compound & space group & system & functional & maximum atomic displacement in the host lattice [angstrom] \\
\hline
Mo2NbO10V & P4mm & neutral Nb(i), periodic cell with 28 atoms & r²SCAN & 0.782 \\